Calculated properties

Calculations on a neutral Y vacancy in YSc2N3 (P2/m) (24-atom cell) with PW91 (remark: doubtful: the moment doesn't fit the electron count, so bands are partly filled on this k-mesh) yield a total spin magnetic moment of the cell of 1.579 μB and a maximum local spin moment of 0.362 μB.